DFT results

RPBE//rev-vdW-DF2 run on RuOF₄* + AlH₂* → RuOF₃* + AlH₂F* on Ru(0001) (remark: a lower minimum lies just before the saddle; further bonds break past the saddle; the top lies below the separated reactants or products) finished: activation barrier from the separately adsorbed reactants = -0.51 eV